Simulation summary

r2SCAN+rVV10 run on Cd2AlCl5 (I222) finished: wavenumber of the lowest optical phonon at the Γ point = -62 cm^-1, maximum zone-center phonon frequency with LO-TO splitting = 499 cm^-1
r2SCAN+rVV10 run on potassium hexafluorobismuthate (KBiF6) (Ia-3) finished: wavenumber of the lowest optical phonon at the Γ point = -34 cm^-1, maximum zone-center phonon frequency with LO-TO splitting = 595 cm^-1